Formula, Space group, Method, Result
titanium aluminum silicide Ti2AlSi3, "Amm2, No. 38", r2SCAN meta-GGA, n(Ti 3d) per atom summed over filled states 3.2; barycentre of the filled part of the Ti 3d band referenced to the Fermi energy -2.05 eV; n(Al 3p) per atom summed over filled states 2.1; barycentre of the filled part of the Al 3p band referenced to the Fermi energy -4.51 eV; n(Si 3p) per atom summed over filled states 2.9; barycentre of the filled part of the Si 3p band referenced to the Fermi energy -3.92 eV
HfTi2Ni2Pd2As4, "Pm, No. 6", r2SCAN meta-GGA, n(Hf 5d) per atom summed over filled states 3.1; barycentre of the filled part of the Hf 5d band referenced to the Fermi energy -3.41 eV; n(Ti 3d) per atom summed over filled states 2.9; barycentre of the filled part of the Ti 3d band referenced to the Fermi energy -2.31 eV; n(Ni 3d) per atom summed over filled states 8.9; barycentre of the filled part of the Ni 3d band referenced to the Fermi energy -2.44 eV
Ba3PdTe2O9, "P-3m1, No. 164", r2SCAN meta-GGA, n(Ba 5p) per atom summed over filled states 5.9; barycentre of the filled part of the Ba 5p band referenced to the Fermi energy -12.80 eV; n(Pd 4d) per atom summed over filled states 8.5; barycentre of the filled part of the Pd 4d band referenced to the Fermi energy -2.83 eV; n(Te 5s) per atom summed over filled states 1.1; barycentre of the filled part of the Te 5s band referenced to the Fermi energy -9.82 eV
barium strontium gold silicide BaSrAuSi3, "Fmmm, No. 69", r2SCAN meta-GGA, n(Ba 5p) per atom summed over filled states 6.0; barycentre of the filled part of the Ba 5p band referenced to the Fermi energy -13.41 eV; n(Au 5d) per atom summed over filled states 9.7; barycentre of the filled part of the Au 5d band referenced to the Fermi energy -5.21 eV; n(Si 3p) per atom summed over filled states 3.4; barycentre of the filled part of the Si 3p band referenced to the Fermi energy -2.86 eV
Mn-Rh compound MnRh, "Pm-3m, No. 221", r2SCAN meta-GGA, n(Mn 3d) per atom summed over filled states 5.5; barycentre of the filled part of the Mn 3d band referenced to the Fermi energy -2.84 eV; n(Rh 4d) per atom summed over filled states 8.5; barycentre of the filled part of the Rh 4d band referenced to the Fermi energy -2.61 eV
copper nickel tin sulfide Cu2NiSn3S8, "R-3m, No. 166", r2SCAN meta-GGA, n(Cu 3d) per atom summed over filled states 9.7; DOS-weighted average of E − E_VBM over occupied Cu 3d states -1.70 eV; n(Ni 3d) per atom summed over filled states 8.5; DOS-weighted average of E − E_VBM over occupied Ni 3d states -2.46 eV; n(Sn 5s) per atom summed over filled states 1.2; DOS-weighted average of E − E_VBM over occupied Sn 5s states -8.44 eV
radium indium fluoride RaIn2F8, "C2/m, No. 12", r2SCAN meta-GGA, n(In 5s) per atom summed over filled states 0.5; DOS-weighted average of E − E_VBM over occupied In 5s states -4.47 eV; n(In 5p) per atom summed over filled states 0.5; DOS-weighted average of E − E_VBM over occupied In 5p states -2.91 eV; n(F 2p) per atom summed over filled states 5.7; DOS-weighted average of E − E_VBM over occupied F 2p states -1.67 eV
Mn6Rh5Pt, Cmmm, r2SCAN meta-GGA, n(Mn 3d) per atom summed over filled states 5.5; barycentre of the filled part of the Mn 3d band referenced to the Fermi energy -2.78 eV; n(Rh 4d) per atom summed over filled states 8.5; barycentre of the filled part of the Rh 4d band referenced to the Fermi energy -2.56 eV; n(Pt 5d) per atom summed over filled states 9.1; barycentre of the filled part of the Pt 5d band referenced to the Fermi energy -3.76 eV
Sr-Ca-Ga compound Sr2Ca2Ga3, "C2/m, No. 12", r2SCAN meta-GGA, n(Ga 4s) per atom summed over filled states 1.6; barycentre of the filled part of the Ga 4s band referenced to the Fermi energy -5.76 eV; n(Ga 4p) per atom summed over filled states 2.9; barycentre of the filled part of the Ga 4p band referenced to the Fermi energy -1.27 eV
C8H5Mn2NO8, "P-1, No. 2", r2SCAN+rVV10, n(N 2p) per atom summed over filled states 3.3; DOS-weighted average of E − E_VBM over occupied N 2p states -6.28 eV; n(H 1s) per atom summed over filled states 0.4; DOS-weighted average of E − E_VBM over occupied H 1s states -8.36 eV; n(Mn 3d) per atom summed over filled states 5.2; DOS-weighted average of E − E_VBM over occupied Mn 3d states -2.28 eV
Ru-Pd-Pt compound RuPd2Pt8, "C2/m, No. 12", r2SCAN meta-GGA, n(Ru 4d) per atom summed over filled states 7.0; barycentre of the filled part of the Ru 4d band referenced to the Fermi energy -3.15 eV; n(Pd 4d) per atom summed over filled states 9.2; barycentre of the filled part of the Pd 4d band referenced to the Fermi energy -2.81 eV; n(Pt 5d) per atom summed over filled states 8.9; barycentre of the filled part of the Pt 5d band referenced to the Fermi energy -3.45 eV
ordered Ba0.5Sr0.5Sb, "P-62m, No. 189", r2SCAN+rVV10, n(Ba 5p) per atom summed over filled states 6.0; DOS-weighted average of E − E_VBM over occupied Ba 5p states -13.48 eV; n(Sb 5s) per atom summed over filled states 1.8; DOS-weighted average of E − E_VBM over occupied Sb 5s states -8.52 eV; n(Sb 5p) per atom summed over filled states 4.5; DOS-weighted average of E − E_VBM over occupied Sb 5p states -1.62 eV